Computed values

r2SCAN predicts that TcBe16Sn15As32 (P-4) (remark: the magnetic order is undecided) has a largest atomic magnetic moment of 0.69 Bohr magnetons, a magnetization of 0.01 T and a ferromagnetic stabilization energy relative to the lowest competing magnetic order of 0.0 meV per magnetic atom. r2SCAN predicts that Sc2Co3Ir (P6_3/mmc) has a largest atomic magnetic moment of 1.61 Bohr magnetons, a magnetization of 0.00 T, an abs(P(EF)) of 0.00 % and a ferromagnetic stabilization energy relative to the lowest competing magnetic order of -14 meV per magnetic atom.